Simulation summary

PBEsol run on tetragonal KSbF6 (P42/mcm) finished: calculated smallest direct gap = 5.031 eV